DFT results

C5H8NO3PSe (space group P21/c)
functional: HSE06+D3
volume: 10.7 Å³/atom

EuAg (space group Pnma)
functional: HSE06
bulk modulus: 28 GPa

Cu2HgSnSe2S2 (space group Fmm2), ε_biax = +0.8% in the (001) plane
functional: HSE06
calculated smallest direct gap: 0.558 eV

PtNi7 (space group P-6m2)
functional: r2SCAN
density of states within about 0.2 eV of the Fermi level: 1.414 states/eV per atom
spin polarisation near the Fermi level: -78.69 %
largest spin moment on one atom: 0.822 μB